Calculated properties

* alpha-MnB₂O₄: r2SCAN+U splitting between the top valence band and the next same-spin band 0.01 eV
* Cu1 I1 Mn1 O6 in P4₂nm, #102: DFT (r2SCAN) splitting between the top valence band and the next same-spin band 0.40 eV
* bismuth nickel oxide in P2₁/m, #11: r2SCAN+U splitting between the top valence band and the next same-spin band 0.01 eV
* CaNiPt3O8 in R-3m: r2SCAN+U splitting between the top valence band and the next same-spin band 0.00 eV
* O12 Pb3 Yb4 in P-1, #2: DFT (r2SCAN) splitting between the top valence band and the next same-spin band 0.01 eV
* Co3 Se4 V1 in R3m, #160: DFT (r2SCAN) splitting between the top valence band and the next same-spin band 0.00 eV
* Cs2RbPtO2 in Pnnm: r2SCAN+rVV10 splitting between the top valence band and the next same-spin band 0.00 eV
* Mn1 O4 Zn3 in I-42m, #121: r2SCAN+U splitting between the top valence band and the next same-spin band 0.00 eV